Simulation summary

1. bare Al(111), surface Al atom (bonded to 9 Al, and to F of the adsorbate; 0.2 Å above the adsorbate-free surface's top heavy atom) beside intact adsorbed WF6, coverage 0.91 per nm²: r²SCAN+rVV10 (remark: partly dissociated, with a bond stretched by over 18%; at best metastable, as a reacted form is lower) shortest Al-Al bond distance 2.77 Å, largest bond length d(Al–Al) 2.93 Å, interatomic distance of the Al-F bond (substrate to adsorbate) 1.80 Å